First-principles data

In₂TeSe (P4mm) / r2SCAN+rVV10 / formation enthalpy -0.45 eV per atom
CsMn3O6 (C2) / r2SCAN+U / minimum Mn–O interatomic distance 1.88 angstrom / minimum Cs–O interatomic distance 3.08 angstrom